compound  symmetry  system  method  remark  result
RbSnCl$_{2}$I  P$\bar{1}$, No. 2  neutral interstitial Rb, 30 atoms/cell  r²SCAN  -  net spin moment of the cell 1 μB; largest spin moment on one atom 0.166 μB
cubic perovskite CsVF$_{3}$  -  neutral F vacancy, 40 atoms/cell  LDA  doubtful  net spin moment of the cell 0.204 μB; largest spin moment on one atom 2.942 μB
orthorhombic MgSiN$_{2}$  -  Nb-on-Si substitution, 1 out of 8  r²SCAN  -  net spin moment of the cell 1 μB
molybdenite (MoS$_{2}$)  P6$_{3}$/mmc, No. 194  Y-on-Mo substitution, 1 out of 8  LDA  doubtful: the moment doesn't fit the electron count, so bands are partly filled on this k-mesh  net spin moment of the cell 1.825 μB; largest spin moment on one atom 0.361 μB
PbBrI  R$\bar{3}$m, No. 166  Te-on-I substitution, 1 out of 8  mTASK  -  net spin moment of the cell 1.006 μB; largest spin moment on one atom 0.316 μB
AgIn$_{3}$As$_{2}$Te$_{2}$  P$\bar{4}$m2, No. 115  Sn-on-In substitution (next to 2 As and 2 Te), 1 out of 12  PBEsol  doubtful  net spin moment of the cell 0.213 μB; largest spin moment on one atom 0.026 μB
RhPt2ZnO6  Cmmm  N substituting for O (4-fold site), 1 in 18  HSE06  doubtful: the run may have ended in a false, metastable or unconverged electronic or spin state  net spin moment of the cell 2 μB; largest spin moment on one atom 0.993 μB
HfGeO4  C2/c  In substituting for Hf, 1 in 4  mBJ  -  net spin moment of the cell 1 μB; largest spin moment on one atom 0.163 μB
Ga$_{3}$AlPAs$_{3}$  P3m1, No. 156  S-on-P substitution, 1 out of 4  r²SCAN+D3(BJ)-ATM  doubtful  net spin moment of the cell 0.442 μB; largest spin moment on one atom 0.037 μB
Tl$_{2}$GeSe$_{3}$  P$\bar{1}$, No. 2  vanadium-on-Ge substitution, 1 out of 6  r²SCAN+rVV10  -  net spin moment of the cell 1 μB; largest spin moment on one atom 1.030 μB
beta-Ga2Se3  Cc  Cr substituting for Ga (site 2 of 2), 1 in 12  r²SCAN  -  net spin moment of the cell 3 μB; largest spin moment on one atom 2.973 μB
AsNbO$_{4}$  P$\bar{1}$, No. 2  neutral interstitial Cu atom, 36 atoms/cell  r²SCAN+D3(BJ)-ATM  -  net spin moment of the cell 1 μB; largest spin moment on one atom 0.180 μB
Cs$_{2}$KMoF$_{6}$  Fm$\bar{3}$m, No. 225  Ba-on-Cs substitution, 1 out of 6  r²SCAN  -  net spin moment of the cell 8 μB; largest spin moment on one atom 1.956 μB
Hf2PdAg3  P4mm  Cu substituting for Pd, 1 in 4  GAM  doubtful: a missing or small moment may come from starting with too little spin, or none  net spin moment of the cell 0.002 μB; largest spin moment on one atom 0.000 μB
KTe3O6F  R-3  neutral K vacancy, 44-atom cell  r²SCAN  doubtful: the moment doesn't fit the electron count, so bands are partly filled on this k-mesh  net spin moment of the cell 0.557 μB; largest spin moment on one atom 0.018 μB
CaSc$_{2}$MoO$_{6}$  R3, No. 146  H-on-O substitution (4-fold site), 1 out of 24  PBEsol  -  net spin moment of the cell 9 μB
Cr$_{4}$CoGaS$_{8}$  F$\bar{4}$3m, No. 216  Bi-on-S substitution (next to 1 Co and 3 Cr), 1 out of 32  MS0  -  net spin moment of the cell 57 μB; largest spin moment on one atom 3.071 μB
powellite (CaMoO$_{4}$)  -  Rh-on-Ca substitution, 1 out of 8  r²SCAN  -  net spin moment of the cell 3 μB; largest spin moment on one atom 2.363 μB
ilmenite-type ZnSiO$_{3}$  R$\bar{3}$, No. 148  Co-on-Si substitution, 1 out of 14  r²SCAN  doubtful: the run may have ended in a false, metastable or unconverged electronic or spin state  net spin moment of the cell 5 μB; largest spin moment on one atom 3.196 μB
Zn$_{2}$SiO$_{5}$  Imm2, No. 44  B-on-Si substitution, 1 out of 4  r²SCAN+D4  -  net spin moment of the cell 1 μB; largest spin moment on one atom 0.172 μB
Cr4VTe8  P-3m1  Sb substituting for Te (4-fold site), 1 in 16  HSE12s  -  net spin moment of the cell 27.98 μB; largest spin moment on one atom 3.527 μB
Al$_{2}$PN  Cm, No. 8  Zn-on-Al substitution (site 2 of 4), 5.56% Zn-doped  LDA  doubtful  net spin moment of the cell 0.146 μB; largest spin moment on one atom 0.035 μB
ZnSe  -  Ni-on-Zn substitution, 25% Ni-doped  r²SCAN+rVV10  -  net spin moment of the cell 2 μB; largest spin moment on one atom 1.300 μB
antiperovskite Mn4N  Pm-3m  H substituting for N, 1 in 7  r²SCAN  doubtful: two programs disagree under PBEsol  net spin moment of the cell 99.07 μB; largest spin moment on one atom 3.981 μB
Ag$_{2}$HgGeS$_{3}$Te  Cm, No. 8  P-on-Te substitution, 1 out of 4  MS1  doubtful: the moment doesn't fit the electron count, so bands are partly filled on this k-mesh  net spin moment of the cell 0.883 μB; largest spin moment on one atom 0.139 μB
LiBa$_{4}$Ta$_{3}$O$_{12}$  Im$\bar{3}$m, No. 229  neutral Ta vacancy, 40 atoms/cell  r²SCAN+D3(BJ)-ATM  -  net spin moment of the cell 5 μB; largest spin moment on one atom 0.979 μB
Y5ErO9  P31m, no. 157  middle dopant pair  PBEsol  -  net spin moment of the cell 6 μB; largest spin moment on one atom 2.857 μB
wurtzite MgTe  P6$_{3}$mc, No. 186  Mo-on-Mg substitution, 1 out of 24  PBEsol+SOC  -  net spin moment of the cell 3.998 μB; largest spin moment on one atom 2.901 μB; largest orbital moment on one atom, in size 0.021 μB
Mg2SiO4  P-3m1  Bi substituting for Mg (site 2 of 2), 1 in 12  r²SCAN+rVV10  -  net spin moment of the cell 1 μB; largest spin moment on one atom 0.193 μB
SiO2  Ama2  N substituting for O (site 3 of 3), 1 in 24  r²SCAN+D3(BJ)  -  net spin moment of the cell 1 μB; largest spin moment on one atom 0.547 μB
AgFeI4  I-4  Se substituting for I, 25% Se  WC  not the ground state  net spin moment of the cell 3.95 μB; largest spin moment on one atom 3.019 μB
TiVMo$_{2}$O$_{10}$  P4, No. 75  W-on-Mo substitution, 1 out of 4  SCAN  -  net spin moment of the cell 2 μB; largest spin moment on one atom 0.957 μB